Simulation summary

According to r2SCAN+rVV10//rev-vdW-DF2, the reaction CH3CH(CH3)OH* → CH3CH(CH3)O* + H* on Ru(0001) precovered with 2.9 PF3 per nm² (1.02 nm² cell) (remark: the same calculation in rev-vdW-DF2 missed its lab check on clean surfaces' barriers; any barrier to entering the layer is left out) has a TS energy vs. gas-phase reactant of -0.41 eV. According to r2SCAN+rVV10, a surface Al atom (bonded to 5 O, and to O of the adsorbate; 1.6 Å below the adsorbate-free surface's top heavy atom; one of 2 alike) beside reacted acetylacetone (enol) (split into C5H7O2 (on Al) and H (on O)) on hydroxylated α-Al2O3(1-102) (4.1 terminal OH/nm², 4.1 bridging OH/nm²) (coverage 0.82 per nm²) (remark: other products may be lower) has a shortest Al-O bond distance of 1.79 angstrom, a largest bond length d(Al–O) of 2.03 angstrom and a d(Al–O_ads) of 1.99 angstrom. At the DFT-r2SCAN level, a Zn atom (bonded to 4 O; 2.95 Å from the defect) at an O vacancy (charge +2; the missing O was bonded to 2 Ga and 1 Zn; nearest metals Zn at 2.5 Å, Ga at 2.9 Å, Ga at 2.9 Å, Zn at 2.9 Å and Ga at 3.1 Å) in a-GaZnO (Ga:Zn = 1:1) (remark: not checked against measurements; a learned potential made the glass; includes a lasting rearrangement of the glass; without the cell's charged background, about 0.2 eV higher per unit of positive charge; with the core hole its sign may differ) shows an initial-state ΔBE(Zn 1s) vs. the Zn mean in the defect-free film of -0.17 eV and a Zn 1s binding energy shift without final-state effects, relative to the same atom in the absence of the defect of 0.18 eV. According to RPBE ΔSCF on r2SCAN+rVV10 geometries, a surface Cu atom (bonded to 9 Cu, and to I of the adsorbate; 0.1 Å above the adsorbate-free surface's top heavy atom) beside intact adsorbed HI on adsorbate-free Cu (111) facet (coverage 1.14 per nm²) (remark: its lab check passed, but had no case like this; at best metastable, as a reacted form is lower) has a Cu 2p3/2 core-level binding energy (CLBE, Fermi-level reference, aligned to one measured peak) of 932.74 eV and a ΔBE(Cu 2p3/2) vs. the substrate peak of -0.07 eV. At the r2SCAN ΔSCF on HSE06 geometries level, an O atom (bonded to 1 W at 1.76 Å and 1 In at 2.25 Å with an angle of 146°; bonded to the added W; 0.6 Å into the bixbyite In2O3 from the interface) at W on In's site with added H (charge +4; at the interface) in a stack of a-Al2O3/bixbyite In2O3(001) (remark: atoms' shifts narrowly missed their lab check; one small model of the interface; includes a wider rearrangement of the stack; a final state kept from drawing electrons into an empty level) shows a core-level O 1s binding-energy shift (relative to the mean line inside the bixbyite In2O3 without the defect) of 2.54 eV. According to r2SCAN+rVV10, the band of the bend of OH bonded to Si (mixed with the Si-O stretch of OH bonded to Si; motion of the slab's own bonds; one mode per cell) at the reacting site after the step O-HfCl3* + H → O-HfCl2* + HCl (earlier: HfCl4 binds at O-H and loses Cl as HCl) on α-cristobalite SiO2(101) with 4.9 single silanols per nm² (1.6 nm² cell) (remark: such values missed their lab check in r2SCAN+rVV10; the product may have lower forms) has a ν̃_harm of 932 cm-1. According to rev-vdW-DF2, the band of the antisymmetric Hf-N stretch of N bonded to two C and Hf (mixed with the rock of CH3 bonded to N; symmetric N-C stretch of CH3 bonded to N; one mode per cell) at the reacting site after the step S-H* + Hf(NMe2)4 → S-Hf(NMe2)3* + HNMe2 on Ge(100)-(2×1), with one SH and one H on each dimer, and every SH on the same side of the row (1.3 nm² cell) (remark: the product may have lower forms) has an average bond length for the stretching mode of 2.022 angstrom. According to r2SCAN-D4//ωB97X-D3(BJ), the homogeneous gas reaction RuOF4 + N2H4 → Ru(NH2NH)(OH)F4 (addition route) (remark: not checked against measurements) has a H(TS) − H(separated reactants) at 298 K on the triplet (S = 1) surface of -2.3 kJ/mol. According to r2SCAN-D4/SMD//B3LYP-D4, H3PO4-induced splitting of Ge(OH)3-OGe(OH)3 (GeO2 model cluster) at its Ge–O bond under aqueous conditions (4 further explicit waters, etchant at 1 mol/L, associative path) (remark: this method missed its lab check) has a complexation free energy at 25 °C (reactant complex minus separated reactants) of -4.7 kJ/mol, a ΔG_TS1 relative to the sum of the isolated reactants (Ge–O bond making, T = 25 °C) of 20.3 kJ/mol, a relative Gibbs energy of intermediate 1 (adduct, 25 °C, separated reactants = 0) of 7.3 kJ/mol, a Gibbs free energy change from the isolated reactants to the second transition state (hydrogen transfer) at 25 °C of 12.5 kJ/mol, a free energy of intermediate 2 (an adduct) with respect to the isolated reactants at 25 °C of 13.9 kJ/mol and a G(TS3, Ge-O breaking) − ΣG(isolated reactants) at 25 °C of 21.1 kJ/mol. At the PBEsol on rescaled r2SCAN geometries level, cleavage through a sheet of Cr on Mo sites in the (001) plane of MoSi2 (I4/mmm) (C11b structure, 2.44 Cr per nm² or 1 per 4 primitive cells of the plane, neutral cell, cut between atomic planes 1.33 Å apart, with Si outermost on both sides) (remark: not checked against measurements) shows a change in rigid work of separation per Cr atom relative to the pure crystal of -0.08 eV, a maximum traction under rigid separation (estimated at the r2SCAN peak-traction opening) of 35.4 GPa and a relative change in peak traction compared with the pure crystal, estimated at the r2SCAN peak opening of -1.3 %. At the DFT-r2SCAN level, a Ga atom (bonded to 5 O; to 6 O without the defect; 3.14 Å from the defect) at interstitial H (charge +1; as a hydroxyl; nearest metals Ga at 2.3 Å, Ga at 2.4 Å, Ga at 2.7 Å, Ga at 3.0 Å and Ga at 3.0 Å) in amorphous multicomponent oxide with In, Ga and Zn cations in a mole ratio of 1:4:1 (remark: such values missed their lab check; a learned potential made the glass) shows a C_Q(⁷¹Ga) of 21.2 MHz and an electric-field-gradient (EFG) asymmetry η of 0.21. According to r2SCAN+rVV10, the reaction Si-C + H2 → Si-H + H-C of one molecule with one Si-C bond in hydrogenated amorphous silicon carbonitride (SiCN:H) with 21% H (modelled as Si46N32C26H28) (at one 1.9 Å bond picked as typical, with the attacked Si bonded to 3 N and 1 C, and the leaving C to 1 H and 3 Si at angles of 87°, 123° and 136° to the bond, at the transition state) (remark: the glass is a bond-switching model; other bonds change too) has a Bader charge on the attacked Si atom of 2.99 e, a Bader effective charge of the departing C atom of -1.80 e, an atoms-in-molecules (AIM) net charge of the molecule's attacking hydrogen of -0.56 e and an AIM charge on the hydrogen atom being transferred of 0.15 e. According to PBE0-D3(BJ) on r2SCAN+rVV10 geometries, the reaction Zr-O + H2S → Zr-SH + H-O of one molecule with one Zr-O bond in ZrO2 in the amorphous state (at one 2.01 Å bond picked for a low transition state, with the attacked Zr bonded to 6 O, and the leaving O to 3 Zr at angles of 99° and 151° to the bond) (remark: a learned potential made the glass) has a calculated Eg(Γ) before the molecule arrives of 5.81 eV and a calculated cell bandgap at the Γ point with the molecule adjacent, prior to reaction of 5.37 eV. According to r2SCAN molecular dynamics, the recoil ejection of S from the surface of initially adsorbate-free Mo(110) slab with S added at an areal density of 3.6 nm⁻² (kick along the outward normal to the S atom, which has 4 S-Mo bonds to the surface and is outermost, 0.84 nm² cell at 0 K) (remark: not checked against measurements) has an estimated outward kinetic energy of the ejected S atom after a recoil of 7.057 eV of 0.18 eV and an estimated outward kinetic energy of the ejected S atom after a recoil of 9.523 eV of 2.77 eV. At the DFT-r2SCAN level, polar orthorhombic (Pca21) ZrO2 with Sn on 6.25% of the cation sites (clamped to the polar phase's (111) plane at +2% biaxial strain, in its own lowest orientation, one quasi-random Zr30Sn2O64 cell) (remark: not checked against measurements) shows a shortest lattice parameter of the pseudocubic cell of 5.103 angstrom, an intermediate pseudocubic lattice constant of 5.126 angstrom and a long-axis lattice parameter of the pseudocubic cell of 5.361 angstrom. According to r2SCAN molecular dynamics, one impact of a neutral 25 eV Ar atom on hydroxylated monoclinic HfO2(-111), with 2.3 terminal OH and 2.3 bridging OH per nm², after adding 3.1 HF per nm² (incident along the normal, on a line that passes 0.31 Å from Hf 2.1 Å below the top and 1.68 Å from O 1.6 Å below the top, slab at 0 K, depths below the host's highest atom, negative above it) (remark: one trajectory, not a mean) has a depth of the projectile at t = 39.6 fs of 0.22 angstrom, a depth of the projectile at t = 48.6 fs of -0.41 angstrom, a depth of the projectile at t = 57.6 fs of -1.05 angstrom, a depth of the projectile at t = 66.6 fs of -1.70 angstrom, a depth of the projectile at t = 75.6 fs of -2.35 angstrom and a depth of the projectile at t = 84.6 fs of -3.01 angstrom.